triclinic C12H10Dy2O16 in P-1, triclinic; r2SCAN+rVV10 shifted to the HSE06 gap; 589 nm refractive index along an indicatrix axis inclined at 37° to a: 1.63; principal index of refraction at λ = 589 nm with vibration direction 20° from c: 1.79; refractive index at 589 nm in a direction 43° from the b axis: 1.85
Y4SiS3 in I4/mmm; r2SCAN; electron occupation of the 4d subshell per yttrium atom: 2.1; electron occupation of the 3p subshell per silicon atom: 3.2; occupied Si 3p band centre relative to EF: -2.20 eV; electron occupation of the 3p subshell per sulfur atom: 4.7; occupied S 3p band centre relative to EF: -5.20 eV
orthorhombic Rb2EuBr4 in Pbam, orthorhombic; r2SCAN+rVV10; valence-band separation Ev1 − Ev2 within the VBM spin channel: 0.00 eV
orthorhombic Sn2Se3S in Pmn21, orthorhombic; r2SCAN+rVV10; formation energy: -0.46 eV atom⁻¹
rhombohedral ZrPt4Al3 in R-3m, rhombohedral; r2SCAN; principal component of the electric field gradient at the zirconium site: -2.88 ×10²¹ V/m²; (Vxx − Vyy)/Vzz at the Zr site: 0.00; unsigned quadrupole coupling constant (QCC) of Zr: 12.3 MHz; highest zero-field quadrupole resonance frequency of the Zr nuclei: 3.68 MHz
rhombohedral CaGdO2 in R-3m, rhombohedral; r2SCAN; magnetic moment: 0.00 μB per atom
Y7AlS5 in Cmcm; r2SCAN; average volume per atom: 22.9 Å^3/atom
tetragonal ScPtIn5 in P4/mmm, tetragonal; r2SCAN; calculated bandgap: 0.00 eV
monoclinic Na2Cr2AsSe6 in C2/m, monoclinic; r2SCAN; average Bader volume of Na: 9.9 Å³; average Bader volume of Cr: 10.6 Å³; average Bader volume of As: 15.8 Å³; average Bader volume of Se: 32.1 Å³
tetragonal Fe4Rh4Pd5 in I4/m, tetragonal; r2SCAN; calculated bandgap: 0.00 eV
KVO2(SO4)·H2O in P212121; r2SCAN; electron occupation of the 3p subshell per sulfur atom: 1.2; sulfur 3p band centre (filled states only, valence band top at zero): -6.03 eV; electron occupation of the 2p subshell per oxygen atom: 4.8; oxygen 2p band centre (filled states only, valence band top at zero): -2.75 eV
Ni3Ge2 in Pmma; r2SCAN; color coordinate L*: 77; a*: 1; CIELAB b*: 11; CIELAB chroma C*: 11
cubic Ba6In2N in Fm-3m, cubic; r2SCAN; principal component of the electric field gradient at the barium site: -6.85 ×10²¹ V/m²; (Vxx − Vyy)/Vzz at the Ba site: 0.00; unsigned quadrupole coupling constant (QCC) of Ba: 39.1 MHz; highest zero-field quadrupole resonance frequency of the Ba nuclei: 19.5 MHz; principal component of the electric field gradient at the indium site: 0.00 ×10²¹ V/m²; principal component of the electric field gradient at the nitrogen site: 0.00 ×10²¹ V/m²
orthorhombic BaRhO2 in Cmcm, orthorhombic; r2SCAN; magnetic moment: 0.00 μB per atom
monoclinic Nd2ScRhO6 in P21/c, monoclinic; r2SCAN; E(VB) − E(VB−1): 0.00 eV
tetragonal LaNiRhSnAs in P4/nmm, tetragonal; r2SCAN; ⟨q_Bader⟩(La): 1.58 e; ⟨q_Bader⟩(Ni): -0.23 e; ⟨q_Bader⟩(Rh): -0.80 e; ⟨q_Bader⟩(Sn): 0.04 e; ⟨q_Bader⟩(As): -0.59 e
monoclinic Rb3K2AgF6 in C2/m, monoclinic; r2SCAN with spin–orbit coupling; valence-band spin splitting: 0.00 meV; valence-band spin-splitting coefficient α: 0.00 eV Å; conduction band spin-splitting energy: 0.00 meV; conduction-band spin-splitting coefficient α: 0.00 eV Å
SrCrHO2 in P4/mmm; r2SCAN; average Bader volume of Sr: 15.2 Å³; average Bader volume of Cr: 8.3 Å³; average Bader volume of O: 12.3 Å³; average Bader volume of H: 6.8 Å³
rhombohedral AgCu3Se3 in R-3, rhombohedral; r2SCAN; Im ε_inter at ħω = 0.5 eV: 38; Im ε_inter at ħω = 0.75 eV: 20; Im ε_inter at ħω = 1 eV: 11; Im ε_inter at ħω = 1.25 eV: 7.6; Im ε_inter at ħω = 1.5 eV: 4.5; Im ε_inter at ħω = 2 eV: 1.7
Sr8Mn2PtN8 in C2/m; r2SCAN; largest on-site spin moment (sphere-integrated): 1.24 μB
RaSrZrSnO6 in F-43m; HSE06; calculated Eg^dir: 5.79 eV; calculated energy gap including spin-orbit interaction: 5.79 eV; calculated direct gap Eg,dir with spin-orbit coupling included: 5.79 eV
tetragonal BaPd2In2 in I4/mmm, tetragonal; r2SCAN; formation energy: -0.66 eV atom⁻¹
CaCuO2 in P4/mmm; r2SCAN; average Bader volume of Ca: 11.1 Å³; average Bader volume of Cu: 11.0 Å³; average Bader volume of O: 12.2 Å³
triclinic C17H16O3 in P-1, triclinic; r2SCAN+rVV10; formation energy: -0.14 eV atom⁻¹